DFT results

r2SCAN+rVV10 run on unsupported (110) nanosheet comprising 16 cationic layers of orthorhombic Pca21-ZrO₂, polar axis c, bare (remark: not checked against measurements) finished: cation-plane spacing d(7–8), numbered from the outermost plane, mean of top and bottom = 1.596 Å, cation-plane spacing d(8–9), numbered from the outermost plane, mean of top and bottom = 2.053 Å
r2SCAN + T-matrix and Boltzmann transport run on zinc-blende GeSi, point defect Pd(Si), ordered model, neutral, 1e20 defects/cm³ (remark: this method missed its lab check; rough, as its electronic state depends on the k-points; the real, disordered material conducts heat much less well; rough, as an atom is too loosely held to be harmonic) finished: average mass-only phonon-defect scattering rate at 0.5 THz = 0.012 ns⁻¹, average mass-only phonon-defect scattering rate at 1 THz = 0.22 ns⁻¹, average mass-only phonon-defect scattering rate at 1.5 THz = 1.6 ns⁻¹, average mass-only phonon-defect scattering rate at 2 THz = 11 ns⁻¹, average mass-only phonon-defect scattering rate at 3 THz = 47 ns⁻¹, average mass-only phonon-defect scattering rate at 4 THz = 22 ns⁻¹